1. FeSnPb (Ima2), spins ferromagnetic: HISS mean atomic volume 22 Å³ per atom
2. Pd6NiGa (P4/mmm, #123): PET-OMat-S (machine-learned potential) wavenumber of the lowest-lying optical phonon at the Brillouin zone centre (negative if imaginary) -25.78 cm^-1